DFT results

bond scission of adsorbed CH2CO that gives CH2C* and O* on ruthenium (10-11) by optB88-vdW//rev-vdW-DF2 (remark: the same calculation in rev-vdW-DF2 missed its lab check) → energy barrier for the surface reaction from the adsorbed initial state 0.81 eV, transition-state level on the energy profile, with the gas-phase reactant as zero -1.69 eV